First-principles data

amorphous In-Ga-Zn oxide (In:Ga:Zn = 2:1:2), O atom (bonded to 2 In and 1 Ga; 3.48 Å from the defect) at an O vacancy (charge 0; the missing O was bonded to 2 In and 1 Zn; nearest metals In at 1.9 Å, Zn at 2.3 Å, Zn at 2.6 Å, In at 2.7 Å and Zn at 3.2 Å) / DFT-r2SCAN (remark: such values missed their lab check; a learned potential made the glass; it may ionize in a larger cell) / electric quadrupole coupling constant C_Q of the O-17 nucleus 5.09 MHz / η (EFG) 0.38
non-crystalline In–Ga–Zn oxide with [In]:[Ga]:[Zn] = 3:2:1, In atom (bonded to 5 O; 3.92 Å from the defect) at interstitial H (charge -1; as a hydroxyl; nearest metals In at 2.6 Å, Zn at 2.6 Å, In at 2.7 Å, Ga at 2.8 Å and Ga at 3.0 Å) / DFT-r2SCAN (remark: not checked against measurements; a learned potential made the glass; it may ionize in a larger cell; metals trap two of the electrons, and in HSE06 such forms are almost never as stable as charge +1; without the cell's charged background, about 0.2 eV higher per unit of positive charge; with the core hole its sign may differ) / In 1s XPS binding energy shift (initial-state approximation) referenced to the mean of all In sites in the defect-free film 0.76 eV / initial-state In 1s core-level shift (CLS) from the same atom's binding energy in the pristine structure -0.07 eV
HfZrO4 (space group Pc), Al on Hf's site next to Al on Zr's site, polar orthorhombic phase, Hf and Zr in alternate (001) planes, charge -1, spin 1/2, about C1 symmetry, nucleus: O with 2 Zr at 2.00 to 2.10 Å and 1 Hf at 2.03 Å, 2.83 Å from the atom with the most spin / r²SCAN on HSE06 geometries (remark: this charge is never the stable one) / spin density integrated over the atom's Voronoi cell 0.018 electrons
CHCCHCCHO* → CHCCHCCH* + O* on Rh(100) / optB88-vdW//rev-vdW-DF2 (remark: not checked against measurements) / energy change of the surface reaction, each species adsorbed on its own 0.25 eV
ZrO2 (space group #29), polar orthorhombic cell, lattice parameters b < c < a, [010] uniaxial tension, remaining stresses fully relaxed / DFT-r2SCAN (remark: on a coarse k-mesh that may miss the band edges) / E_g at σ_max(r2SCAN) 3.72 eV
GeO2/Ge(110) interface with a nearby oxygen vacancy, 0.6 Å from interface 1 in a-GeO2, coordinated by 2 Ge / HISS (remark: one site in one model; one charge is only metastable; the same calculation in HSE06 missed its lab check) / E_t − E_v (+2/+1), Ge -0.46 eV / E_t − E_v (+2/0), Ge -0.58 eV / E_t − E_v (+1/0), Ge -0.70 eV
zircon-type HfSiO4, yttrium–phosphorus complex (Y_Hf–P_Si), charge +1, spin 1/2, about Cs symmetry, nucleus: O with 1 Si at 1.69 Å, 1 Hf at 2.25 Å and 1 Y at 2.48 Å, with the most spin / r²SCAN on HSE06 geometries / electric quadrupole interaction constant eQV_zz/h of O-17 -6.17 MHz / spin density integrated over the atom's Voronoi cell 0.437 electrons
polar orthorhombic (Pca21) Hf0.25Zr0.75O2 with Mg on 6.25% of the cation sites and compensating vacancies on 3.12% of the O sites, σ = 0, Zr23Hf7Mg2O62 SQS (one configuration), lowest path found for P reversal of 32 f.u., no constraint on the path / HSE06 on r²SCAN+rVV10 geometries / theoretical bandgap energy (at the transition state) 5.49 eV
rearranged amorphous Si3N4 with F and NH, one impact of a neutral 15 eV Ar atom, impinging along the normal, 0.1 Å off the middle of the widest gap between top atoms, lateral distances 0.24 Å to H sitting 1.7 Å below the top and 0.37 Å to N sitting 2.5 Å below the top, 0 K slab, when the force on the projectile peaks / RPBE on r²SCAN geometries (remark: not checked against measurements; one trajectory, not a mean; a learned potential made the glass) / potential energy referenced to the undisturbed surface and a distant projectile 5.75 eV
cubic In2O3, mercury substituting for indium, 6-fold O-coordinated In site, mean distance 2.19 Å, total magnetic moment 0 μB for q = +1 and 1 μB for q = 0 / HISS (remark: a lower electronic state was found; such values missed their lab check) / PL band width W(0 K) for electron capture by the +1 state 0.59 eV
interstitial boron at the (011) twin boundary in NiSi (MnP structure type), solute coverage of one atom per 0.66 nm² / DFT-r2SCAN (remark: not checked against measurements) / Rice-Wang change in work of separation per solute atom, solute left in its as-cleaved position (negative if embrittling) -0.94 eV / change in work of separation per unit area (solute left in its as-cleaved position) -0.23 J/m^2 / interstitial-solute surface segregation energy, bulk NiSi reference, as-cleaved solute position (negative for favorable segregation) -1.44 eV
Ir at the Σ5 (310)[001] symmetric tilt grain boundary in bcc Mo, substituting on the most compressed Mo site, one solute atom per 0.78 nm² / DFT-r2SCAN (remark: this method missed its lab check) / solute binding energy relative to a substitutional site in bulk Mo, negative if bound -0.04 eV